Simulation summary

intermetallic Li6InSn (space group P-6m2); PBEsol; mean atomic volume: 18.1 Å^3/atom
BaYB2O6 (space group R-3); SevenNet-0 (machine-learned potential); mean atomic volume: 14.8 Å^3/atom
Ge4SSeTe2 (space group R3m), at 3 GPa; PBEsol; mean atomic volume: 22.0 Å^3/atom
MgGa2GeN4 (space group I-42m), -0.5% uniaxial strain along [001]; r2SCAN; mean atomic volume: 11.5 Å^3/atom
HfMoS3Te (space group P3m1), under 3 GPa; r2SCAN+D3(BJ); mean atomic volume: 20.0 Å^3/atom
GaAl2N3 (space group C222); r2SCAN; mean atomic volume: 10.7 Å^3/atom
Ti2HfCN2 (space group Imm2); HSE06; mean atomic volume: 10.4 Å^3/atom
intermetallic Hf4WCr (space group P4/mmm); PBEsol; mean atomic volume: 18.6 Å^3/atom